Simulation summary

r2SCAN predicts that an O atom (bonded to 1 In, 1 Ga and 2 Zn; 3.96 Å from the defect) at interstitial H (charge +1; as a hydroxyl; nearest metals Zn at 2.3 Å, Ga at 2.4 Å, Zn at 2.8 Å, In at 3.0 Å and Ga at 3.1 Å) in InGaZnO₄ in the amorphous state (remark: not checked against measurements; a learned potential made the glass; the structure isn't a minimum in HSE06; includes a lasting rearrangement of the glass; without the cell's charged background, about 0.2 eV higher per unit of positive charge; with the core hole its sign may differ) has an O 1s binding energy shift in the initial-state approximation, relative to the O mean in the pristine film of 0.17 eV and an initial-state O 1s core-level binding energy shift relative to the same atom in the defect-free structure of 0.19 eV.